Simulation summary

| Crystal | Symmetry | Method | Plasma frequency [eV] | Root-mean-square Fermi velocity [×10⁵ m/s] | Product of electrical resistivity ρ and carrier mean free path λ [×10⁻¹⁶ Ω m²] | ωp,min [eV] | Drude plasma energy (maximum over directions) [eV] | ρ × λ (best axis) [×10⁻¹⁶ Ω m²] |
|---|---|---|---|---|---|---|---|---|
| orthorhombic InZn5La12 | Immm, No. 71 | r2SCAN | 1.62 | 1.77 | 36.4 | 1.47 | 1.76 | 31.6 |